First-principles data

AgCd2GaSe4 in Cm was studied in r2SCAN+rVV10, where its energy separation between the two highest valence bands equals 0.27 eV. Within HSE, PtRh$_2$Ru in #166 is found to have a calculated energy gap of 0.00 eV. CaS$_4$SiSn in #11 was studied in r2SCAN+rVV10, where its Bader partial charge averaged over Ca sites equals 1.55 e, its Bader partial charge averaged over Sn sites equals 1.19 e, its Bader partial charge averaged over Si sites equals 2.69 e and its Bader partial charge averaged over S sites equals -1.36 e. AlFeSc in #74 was studied in r²SCAN, where its unscreened plasma frequency equals 3.73 eV, its √⟨v_F²⟩ equals 3.44 ×10⁵ m/s, its product of electrical resistivity ρ and carrier mean free path λ equals 15.0 ×10⁻¹⁶ Ω m², its plasma frequency along the direction where it is lowest equals 3.10 eV, its maximum plasma frequency equals 4.01 eV and its product of resistivity and electron mean free path along the most favourable axis equals 13.1 ×10⁻¹⁶ Ω m². Within r²SCAN, Au$_2$GaGeSr in #129 is found to have a R at λ = 450 nm of 56 %, a R at λ = 550 nm of 59 %, a R at λ = 633 nm of 53 % and a R at λ = 650 nm of 52 %. Within r²SCAN, LiTa2SbO8 in Cmmm is found to have a minimum Ta–O interatomic distance of 1.94 Å, a minimum Sb–O interatomic distance of 1.96 Å and a minimum Li–O interatomic distance of 2.10 Å. Within r2SCAN shifted to the HSE06 gap, F$_8$Fr$_3$Nb in #121 is found to have a refractive index for 589 nm light polarised normal to the c axis of 1.60 and a RI at 589 nm (along c) of 1.62. Mg3CrRh4 in P4/mmm was studied in r²SCAN, where its elastic constant C$_{11}$ equals 212 GPa, its elastic constant C$_{12}$ equals 109 GPa, its elastic constant C$_{13}$ equals 107 GPa, its elastic constant C$_{33}$ equals 202 GPa, its elastic constant C$_{44}$ equals 91.3 GPa and its elastic constant C$_{66}$ equals 91.4 GPa. Within r²SCAN, GeLu$_2$O$_5$ in #15 is found to have a Bader partial charge averaged over Lu sites of 2.24 e, a Bader partial charge averaged over Ge sites of 2.46 e and a Bader partial charge averaged over O sites of -1.39 e. Within r²SCAN, S$_5$Sc$_4$Y in #71 is found to have an elastic constant C$_{44}$ of 35.0 GPa, an elastic constant C$_{55}$ of 109 GPa and an elastic constant C$_{66}$ of 35.8 GPa. C$_{20}$H$_{24}$N$_2$O$_{10}$ in #2 was studied in r2SCAN+rVV10, where its main component V$_{zz}$ of the EFG tensor at N equals -2.88 ×10²¹ V/m², its asymmetry parameter η of the N EFG tensor equals 0.76, its N quadrupolar coupling magnitude equals 1.42 MHz and its highest ν$_{NQR}$(N) equals 1.34 MHz. NiP2O7 in P-1 was studied in r2SCAN+U, where its Bader partial charge averaged over Ni sites equals 1.70 e, its Bader partial charge averaged over P sites equals 3.87 e and its Bader partial charge averaged over O sites equals -1.35 e. Within r²SCAN, BaBr$_2$·H$_2$O in #62 is found to have an elastic constant C$_{11}$ of 42.6 GPa, an elastic constant C$_{12}$ of 19.2 GPa, an elastic constant C$_{13}$ of 19.1 GPa, an elastic constant C$_{22}$ of 43.7 GPa, an elastic constant C$_{23}$ of 17.0 GPa and an elastic constant C$_{33}$ of 38.6 GPa. Within r2SCAN shifted to the HSE06 gap, CaZn2TcN4 in Pmn21 is found to have a calculated offset of the absorption onset above the band gap of 0.07 eV, a photon energy at which the direct absorption coefficient reaches 10 μm⁻¹ of 1.56 eV, an α$_{dir}$(589 nm) of 19 per μm and an ideal PCE at 0.5 μm absorber thickness (direct transitions only) of 28.5 %. Within r2SCAN+rVV10, BrLuSe in #59 is found to have a calculated energy gap of 2.57 eV. Ag$_2$La$_3$Si$_4$Zn$_2$ in #71 was studied in r²SCAN, where its average atomic basin volume of lanthanum from Bader analysis equals 22.8 Å^3, its average atomic basin volume of silver from Bader analysis equals 19.3 Å^3, its average atomic basin volume of zinc from Bader analysis equals 19.2 Å^3 and its average atomic basin volume of silicon from Bader analysis equals 22.0 Å^3. Within r2SCAN+U+rVV10 shifted to the HSE06 gap, Br$_5$MnNp in #15 is found to have a long-wavelength index of refraction of 1.79, a high-frequency dielectric constant of 3.22, a refractive index n (λ = 589 nm) of 1.83, a long-wavelength birefringence of 0.059, a double refraction for 589 nm light of 0.070 and a V$_d$ of 29. Within r2SCAN+rVV10, Cl$_2$Pb$_3$Te$_2$ in #12 is found to have an energy separation between the two highest valence bands of 0.78 eV. MgNi$_2$O$_4$ in #8 was studied in r2SCAN+U, where its enthalpy of formation equals -1.55 eV atom⁻¹. C$_{16}$H$_{14}$ClNO in #4 was studied in r2SCAN+rVV10, where its energy above the ground-state hull equals 270 meV per atom, its E$_{coh}$ equals 5.03 eV atom⁻¹ and its density equals 1.45 g cm⁻³. Ga$_2$MgPt$_4$Sc in #123 was studied in r²SCAN, where its Mg quadrupolar coupling magnitude equals 1.74 MHz and its highest ν$_{NQR}$(Mg) equals 0.522 MHz. Within r²SCAN, Eu2GeO4(CO3) in P-1 is found to have an occupation n_5d per Eu atom of 1.1, a DOS-weighted average of E − E$_{VBM}$ over occupied Eu 5d states of -3.34 eV, an occupation n_4f per Eu atom of 6.2, a DOS-weighted average of E − E$_{VBM}$ over occupied Eu 4f states of -1.11 eV, an occupation n_4s per Ge atom of 0.5 and a DOS-weighted average of E − E$_{VBM}$ over occupied Ge 4s states of -6.89 eV. Within r²SCAN, AuPdSe$_4$ in #12 is found to have an average atomic basin volume of palladium from Bader analysis of 16.0 Å^3, an average atomic basin volume of gold from Bader analysis of 20.4 Å^3 and an average atomic basin volume of selenium from Bader analysis of 22.3 Å^3. Ir$_4$Si$_{10}$Tm$_5$ in #127 was studied in r²SCAN, where its Bader partial charge averaged over Tm sites equals 1.65 e, its Bader partial charge averaged over Ir sites equals -2.17 e and its Bader partial charge averaged over Si sites equals 0.05 e.